Formula, Space group, Theory, Compression modulus [GPa]
rhombohedral Mg3Pb4S7, R-3m, PET-MAD-S 1.6 (machine-learned potential), 64
tetragonal Ti2Rh2SbAs, P-4m2, HSE06 hybrid DFT, 170
trigonal LaCoPoO6, P312, DFT (PBEsol), 140
tetragonal Y6InAgZn4, I4/mmm, DFT (PBEsol), 67